DFT results

r2SCAN meta-GGA gives a (100)-oriented surface of MnFeSi₂ [P2₁, No. 4] (8.9 Å thick film) (remark: doubtful: it includes the strain energy of another functional's geometry) a γ_surf of 1.87 J/m2.
DFT-LDA predicts that a (100)-oriented surface of ordered In₀.₆Al₀.₄Sb [I-4m2, No. 119] (4.5 Å thick film) (remark: doubtful: it includes the strain energy of another functional's geometry) has a γ_surf of 0.50 J/m2.
optB88-vdW gives a (100)-oriented surface of ZrIrP [Pnma, No. 62] (13.0 Å thick film) (remark: doubtful: it includes the strain energy of another functional's geometry) a γ_surf of 2.77 J/m2.
SG4 gives a (110)-oriented surface of RhSn₄ [I4₁/acd, No. 142] (8.9 Å thick film) (remark: doubtful: it includes the strain energy of another functional's geometry) a γ_surf of 0.87 J/m2.
DFT (PBEsol) predicts that a (110)-oriented surface of BeGeN₂ [I-42d, No. 122] (4.4 Å thick film) has a γ_surf of 2.37 J/m2.
PBEsol+D3(BJ) gives a (11-20)-oriented surface of CdInSbS [R3m, No. 160] (4.4 Å thick film) (remark: doubtful: it includes the strain energy of another functional's geometry) a γ_surf of 0.52 J/m2.
r2SCAN meta-GGA gives a (110)-oriented surface of MgSbSe₂Br [C2/m, No. 12] (11.3 Å thick film) a γ_surf of 0.29 J/m2.
r2SCAN+SOC predicts that a (10-10)-oriented surface of Y₃PtPd₂In₃ [P-62m, No. 189] (19.7 Å thick film) (remark: doubtful: it includes the strain energy of another functional's geometry) has a γ_surf of 1.35 J/m2.
r2SCAN meta-GGA predicts that a (010)-oriented surface of IrPdSi₂ [Pmc2₁, No. 26] (12.1 Å thick film) has a γ_surf of 1.97 J/m2.
WC gives a (110)-oriented surface of RuFeRhGa [F-43m, No. 216] (6.3 Å thick film) (remark: doubtful: it includes the strain energy of another functional's geometry) a γ_surf of 2.41 J/m2.
DFT (PBEsol) gives the (10-10) surface of Mg3Y3Pt2Al [P-62m] (19.3 Å film) a γ_surf of 1.29 J/m2.
r2SCAN+rVV10 gives a (11-20)-oriented surface of Pb₃Se₂Te [P-3m1, No. 164] (4.4 Å thick film) (remark: doubtful: it includes the strain energy of another functional's geometry) a γ_surf of 0.34 J/m2.
rev-vdW-DF2+U+SOC gives a (010)-oriented surface of Ta₂VO₆ [C2/m, No. 12] (3.7 Å thick film) (remark: doubtful: it includes the strain energy of another functional's geometry) a γ_surf of 1.08 J/m2.
PBEsol+SOC predicts that a (110)-oriented surface of TiVCoAl [F-43m, No. 216] (4.2 Å thick film) (remark: doubtful: it includes the strain energy of another functional's geometry) has a γ_surf of 2.24 J/m2.
DFT (PBEsol) predicts that a (100)-oriented surface of U₂Co₂Al [P4/mbm, No. 127] (3.5 Å thick film) has a γ_surf of 2.25 J/m2.
HSE12s gives a (100)-oriented surface of MnPt₇Si₂ [I4/mmm, No. 139] (7.9 Å thick film) (remark: not the ground state; doubtful: it includes the strain energy of another functional's geometry) a γ_surf of 1.90 J/m2.